* Cs$_2$Ga$_2$As$_2$O (C2/m, No. 12), (110) facet, 7.6 Å thick film: HSE06 ionization potential 3.3 eV